Simulation summary

AuCdSb [P4/nmm, No. 129]
functional: CHGNet 0.3.0 (machine-learned potential)
cell volume per atom: 26.4 Å³/atom